Ni(111)/Pd(111) interface; r2SCAN+rVV10; work per unit area to separate the interface into two free surfaces: 4.25 J/m2; shortest film–substrate distance: 2.38 angstrom; contact potential Vc: -0.22 eV
Ti3Al(10-10)/NdTe(100) interface; r2SCAN+rVV10; work per unit area to separate the interface into two free surfaces: 2.29 J/m2; shortest film–substrate distance: 2.75 angstrom; contact potential Vc: 0.61 eV